Formula & Functional & Remark & Result \\
\hline
the (212) twin boundary in rutile SnO2 & r2SCAN meta-GGA & not checked against measurements & ideal work of separation referenced to relaxed pristine surfaces 2.57 J/m2; Griffith work of fracture of the perfect crystal on the boundary planes 3.98 J/m2 \\
the Σ3 (110)/(114)[1-10] asymmetric tilt grain boundary in rock-salt HfN & r2SCAN meta-GGA & not checked against measurements; a lower structure may exist & ideal work of separation referenced to relaxed pristine surfaces 3.99 J/m2 \\
the Σ3 (55-4)/(-1-18)[1-10] asymmetric tilt grain boundary in bcc Nb & r2SCAN meta-GGA & not checked against measurements & ideal work of separation referenced to relaxed pristine surfaces 4.48 J/m2; Griffith work of fracture of the perfect crystal on the boundary planes 5.07 J/m2 \\
Σ37 (610)[001] symmetric tilt grain boundary in diamond-cubic Si & r2SCAN meta-GGA & not checked against measurements & ideal work of separation referenced to relaxed pristine surfaces 2.41 J/m2; Griffith work of fracture of the perfect crystal on the boundary planes 3.16 J/m2 \\
the Σ11 (332)[1-10] symmetric tilt grain boundary in fcc Ag & r2SCAN meta-GGA & not checked against measurements & ideal work of separation referenced to relaxed pristine surfaces 1.53 J/m2; Griffith work of fracture of the perfect crystal on the boundary planes 1.97 J/m2 \\
[1$\bar{1}$0] asymmetric tilt boundary Σ9 (11 11 $\bar{1}$)/($\bar{1}$$\bar{1}$1) in fcc-Al & r2SCAN meta-GGA & not checked against measurements & ideal work of separation referenced to relaxed pristine surfaces 1.43 J/m2; Griffith work of fracture of the perfect crystal on the boundary planes 2.05 J/m2 \\
twin boundary on (32$\bar{5}$1) in WC-type MoP & r2SCAN meta-GGA & not checked against measurements & ideal work of separation referenced to relaxed pristine surfaces 3.17 J/m2; Griffith work of fracture of the perfect crystal on the boundary planes 5.06 J/m2 \\
the Σ13 (320)[001] symmetric tilt grain boundary in bcc Ta & r2SCAN meta-GGA & not checked against measurements & ideal work of separation referenced to relaxed pristine surfaces 4.12 J/m2; Griffith work of fracture of the perfect crystal on the boundary planes 5.38 J/m2 \\
rock-salt MgO Σ3 (441)/(225)[1$\bar{1}$0] asymmetric tilt grain boundary & r2SCAN meta-GGA & not checked against measurements & ideal work of separation referenced to relaxed pristine surfaces 4.72 J/m2; Griffith work of fracture of the perfect crystal on the boundary planes 6.49 J/m2 \\
the (312) twin boundary in β-Sn & r2SCAN meta-GGA & not checked against measurements; r2SCAN puts another bulk phase lower; may depend on the cell's size & ideal work of separation referenced to relaxed pristine surfaces 0.86 J/m2 \\
Σ21 (541)[-111] symmetric tilt grain boundary in bcc Fe & r2SCAN meta-GGA & not checked against measurements; r2SCAN probably overstates its magnetism & ideal work of separation referenced to relaxed pristine surfaces 3.99 J/m2 \\
symmetrical tilt grain boundary (11$\bar{2}$5)[1$\bar{1}$00] in hcp osmium & r2SCAN meta-GGA & not checked against measurements & ideal work of separation referenced to relaxed pristine surfaces 5.66 J/m2; Griffith work of fracture of the perfect crystal on the boundary planes 8.32 J/m2 \\
(102) twinning interface in monoclinic HfO$_2$ & r2SCAN meta-GGA & not checked against measurements & ideal work of separation referenced to relaxed pristine surfaces 2.18 J/m2; Griffith work of fracture of the perfect crystal on the boundary planes 3.19 J/m2 \\
Σ7 (111) twist grain boundary in rock-salt TiN & r2SCAN meta-GGA & not checked against measurements & ideal work of separation referenced to relaxed pristine surfaces 5.37 J/m2; Griffith work of fracture of the perfect crystal on the boundary planes 7.12 J/m2 \\
Σ79 (10 7 3)[-111] symmetric tilt grain boundary in bcc W & r2SCAN meta-GGA & not checked against measurements & ideal work of separation referenced to relaxed pristine surfaces 4.88 J/m2; Griffith work of fracture of the perfect crystal on the boundary planes 7.60 J/m2 \\
Σ3 (22$\bar{1}$)/(001) asymmetric tilt boundary with a [1$\bar{1}$0] tilt axis in diamond-structured Ge & r2SCAN meta-GGA & not checked against measurements & ideal work of separation referenced to relaxed pristine surfaces 2.34 J/m2; Griffith work of fracture of the perfect crystal on the boundary planes 2.89 J/m2 \\
(10$\bar{1}$3) twin interface in WC with the WC-type structure & r2SCAN meta-GGA & not checked against measurements & ideal work of separation referenced to relaxed pristine surfaces 7.34 J/m2; Griffith work of fracture of the perfect crystal on the boundary planes 10.15 J/m2 \\
Σ13 (320)[001] symmetric tilt grain boundary in rutile TiO2 & r2SCAN meta-GGA & not checked against measurements; may depend on the cell's size & ideal work of separation referenced to relaxed pristine surfaces 1.50 J/m2 \\
the Σ5 (001) twist grain boundary in CsCl-type RuAl & r2SCAN meta-GGA & not checked against measurements; a lower structure may exist & ideal work of separation referenced to relaxed pristine surfaces 3.93 J/m2 \\
[1$\bar{1}$0] asymmetric tilt boundary Σ9 (111)/($\bar{1}$$\bar{1}$5) in fcc-Au & r2SCAN meta-GGA & not checked against measurements; may depend on the cell's size & ideal work of separation referenced to relaxed pristine surfaces 1.67 J/m2 \\
symmetrical tilt grain boundary (11$\bar{2}$3)[1$\bar{1}$00] in hcp titanium & r2SCAN meta-GGA & not checked against measurements; r2SCAN puts another bulk phase lower; may depend on the cell's size; the boundary is a wide layer & ideal work of separation referenced to relaxed pristine surfaces 3.61 J/m2 \\
(110) twin boundary in B20 CoSi & r2SCAN meta-GGA & not checked against measurements; r2SCAN probably overstates its magnetism; a lower structure may exist & ideal work of separation referenced to relaxed pristine surfaces 3.20 J/m2 \\
(30-32)[1-210] symmetric tilt grain boundary in AlB2-type TiB2 & r2SCAN meta-GGA & not checked against measurements & ideal work of separation referenced to relaxed pristine surfaces 5.03 J/m2; Griffith work of fracture of the perfect crystal on the boundary planes 7.77 J/m2 \\
twin boundary on (21$\bar{3}$3) in WC-type TaN & r2SCAN meta-GGA & not checked against measurements; a lower structure may exist & ideal work of separation referenced to relaxed pristine surfaces 3.55 J/m2 \\
Σ11 (110)/(-7 -7 12)[1-10] asymmetric tilt grain boundary in bcc Mo & r2SCAN meta-GGA & not checked against measurements & ideal work of separation referenced to relaxed pristine surfaces 4.08 J/m2; Griffith work of fracture of the perfect crystal on the boundary planes 6.21 J/m2 \\
($\bar{1}$01) twinning interface in monoclinic ZrO$_2$ & r2SCAN meta-GGA & not checked against measurements & ideal work of separation referenced to relaxed pristine surfaces 2.30 J/m2; Griffith work of fracture of the perfect crystal on the boundary planes 2.97 J/m2 \\
Sigma-3 (77$\bar{5}$)/($\bar{1}$ $\bar{1}$ 11)[1$\bar{1}$0] asymmetric tilt grain boundary in face-centered cubic Rh & r2SCAN meta-GGA & not checked against measurements & ideal work of separation referenced to relaxed pristine surfaces 3.88 J/m2; Griffith work of fracture of the perfect crystal on the boundary planes 5.13 J/m2 \\